| compound | case | method | remark | result |
|---|---|---|---|---|
| Si(111), with one H on each top Si atom | etch step (*Si)3SiF + F2(g) → (*Si)2SiF2 + *SiF (F2 breaking the Si-Si back bond), 1.15 nm² cell | RPBE//r²SCAN+rVV10 | not checked against measurements | energy of the product relative to the separated reactants -5.71 eV |
| splitting of BH2OH* into co-products BH2* and OH* on the (111) face of molybdenum | - | r²SCAN+rVV10//rev-vdW-DF2 | not checked against measurements | reaction energy for separately adsorbed reactants and products -0.54 eV |
| Ru(0001) (clean surface) | reaction Ru(chd)(CO)3 → Ru(chd)(CO)2* + CO* (Ru(chd)(CO)3 = tricarbonyl(1,3-cyclohexadiene)ruthenium), 1.01 nm² cell | optB88-vdW//r²SCAN+rVV10 | not checked against measurements | energy of the adsorbed products relative to the separated reactants, with surface annealing -3.99 eV |
| reaction NH* + O* → OH* + N* on N/Ti-terminated TiN(100) | - | RPBE//rev-vdW-DF2 | not checked against measurements | reaction energy for separately adsorbed reactants and products 1.32 eV |
| decomposition of adsorbed CCN to adsorbed CN and adsorbed atomic carbon on Si-terminated NiSi2(111) | - | r²SCAN+rVV10//rev-vdW-DF2 | not checked against measurements | reaction energy for separately adsorbed reactants and products 1.45 eV |
| formation of MoO2Br* and NH3* from MoO2(NH3)Br* on the Mo/N-terminated (001) facet of β-phase Mo2N | - | optB88-vdW//rev-vdW-DF2 | this method puts whole depositions too far uphill; the program warned about an electronic state | reaction energy for separately adsorbed reactants and products -0.07 eV |
| *CH3CCH2 → *CH2CCH2 + *H on t-WSi2(112) (tetragonal phase, Si-terminated) | - | r²SCAN+rVV10//rev-vdW-DF2 | not checked against measurements | reaction energy for separately adsorbed reactants and products -0.07 eV |
| Langmuir–Hinshelwood step cyclo[CCCH2CH2CCCH2CH](a) + O(a) → cyclo[CCCH2CHCCCHCH2](a) + OH(a) over Rh(211) | - | rev-vdW-DF2 | not checked against measurements | reaction energy for separately adsorbed reactants and products -0.19 eV |